Simulation summary

[DFT (PBEsol)] C11b WSi2 with Ti substituted on W sites at the (103)[010] symmetric tilt grain boundary, one solute atom per 1.00 nm² (remark: not checked against measurements): energy change on moving the solute from a substitutional site in bulk WSi2 to the most stable segregation site = -0.27 eV